First-principles data

[DFT-PBEsol] LaRhPF [P4/nmm], neutral P-on-Rh antisite, 32-atom cell, from the pure elements: defect formation energy = 2.34 eV
[DFT (LDA)] K2MgCl2I2 [I4/mmm], V_K^{×}, 35-atom host supercell, chemical potentials taken from the elemental phases (remark: doubtful: it includes the strain energy of another functional's geometry): defect formation energy = 4.77 eV
[DFT (LDA)] Mg3Al2Se6 [R3], V_Se^{×} (site 1 of 4), 33-atom host supercell, chemical potentials taken from the elemental phases (remark: doubtful: it includes the strain energy of another functional's geometry): defect formation energy = 3.80 eV
[PET-OMat-S+D3(BJ) (machine-learned potential)] Zr2Se3Te [C2/m], neutral Se vacancy (site 3 of 3), 36-atom cell, from the pure elements: defect formation energy = 2.91 eV
[DFT-PBEsol] MgGa5 [C2/m], V_Mg^{×}, 36-atom simulation cell, Mg-rich chemical potentials (remark: doubtful): defect formation energy = 0.68 eV
[DFT-PBEsol] MgLa2Si2 [P4/mbm], neutral La vacancy, 30-atom cell, from the pure elements: defect formation energy = 4.07 eV
[SCAN+rVV10] Al7P6As [Imm2], V_Al^{×} (site 2 of 4), 28-atom host supercell, chemical potentials taken from the elemental phases (remark: doubtful: it includes the strain energy of another functional's geometry): defect formation energy = 5.57 eV
[DFT-PBEsol] RbK2SbBr6 [R3], V_Sb^{×}, 40-atom host supercell, chemical potentials taken from the elemental phases: defect formation energy = 5.25 eV
[DFT (LDA)] TiSi7C8 [Cm], neutral C vacancy (site 4 of 8), 32-atom cell, from the pure elements (remark: doubtful: it includes the strain energy of another functional's geometry): defect formation energy = 3.65 eV
[DFT-PBEsol] RbAgPtF6 [P312], neutral O interstitial, 27-atom cell, from the pure elements: defect formation energy = 1.45 eV
[PET-OMat-S (machine-learned potential)] Sr6IrRh [Amm2], V_Sr^{×} (site 3 of 4), 24-atom host supercell, chemical potentials taken from the elemental phases: defect formation energy = 1.30 eV
[DFT (LDA)] Sb4Te2S [R-3m], Sb_Te^{×}, 28-atom host supercell, chemical potentials taken from the elemental phases (remark: doubtful: it includes the strain energy of another functional's geometry): defect formation energy = 0.40 eV
[vdW-DF-C09] Ba4Ag3Ga [Pmm2], V_Ag^{×} (site 1 of 3), 32-atom host supercell, chemical potentials taken from the elemental phases (remark: doubtful: it includes the strain energy of another functional's geometry): defect formation energy = 1.14 eV
[DFT-HSE06] Sc4O5 [I4/m], V_O^{×} (5-fold site), 36-atom simulation cell, Sc-rich chemical potentials (remark: doubtful: it includes the strain energy of another functional's geometry): defect formation energy = 0.60 eV
[r2SCAN+rVV10] In2GaAl3N6 [R3], neutral N vacancy (site 1 of 4), 48-atom cell, from the pure elements: defect formation energy = 4.69 eV
[optB88-vdW] TaNbN [P-3m1], H_i^{×}, 24-atom host supercell, chemical potentials taken from the elemental phases (remark: doubtful: it includes the strain energy of another functional's geometry): defect formation energy = 0.21 eV
[rev-vdW-DF2] Sb6S2Se4Te3 [P1], V_S^{×} (site 1 of 2), 30-atom host supercell, chemical potentials taken from the elemental phases: defect formation energy = 1.93 eV
[DFT-r2SCAN] Rb2Ag2ZrSe2Te2 [C2], V_Se^{×}, 36-atom host supercell, chemical potentials taken from the elemental phases: defect formation energy = 3.47 eV
[DFT-PBEsol] CuBiHfS4 [Imma], V_Hf^{×}, 28-atom host supercell, chemical potentials taken from the elemental phases (remark: doubtful): defect formation energy = 7.10 eV
[r2SCAN+rVV10] Zn3GaAlN4 [Cc], Zn_Ga^{×}, 36-atom host supercell, chemical potentials taken from the elemental phases: defect formation energy = 2.04 eV
[PET-OMAD-S (machine-learned potential)] Rh6PtGa [C2/m], Pt_Ga^{×}, 32-atom host supercell, chemical potentials taken from the elemental phases: defect formation energy = 1.20 eV
[DFT-HSE06] LaRhIn [P31m], La_In^{×}, 27-atom host supercell, chemical potentials taken from the elemental phases (remark: doubtful: it includes the strain energy of another functional's geometry): defect formation energy = 0.41 eV
[MS0] MgZrRhNi [F-43m], Zr_Mg^{×}, 32-atom host supercell, chemical potentials taken from the elemental phases: defect formation energy = -0.12 eV
[DFT-HSE06] CaMg2Zn9 [C2/m], Ca_Mg^{×}, 36-atom host supercell, chemical potentials taken from the elemental phases (remark: doubtful: it includes the strain energy of another functional's geometry): defect formation energy = 0.03 eV